LuLaBaO2 in P4/mmm, tetragonal, 1/1 SL
functional: SCAN
remark: doubtful: it includes the strain energy of another functional's geometry
formation energy from the elements: -2.48 eV/atom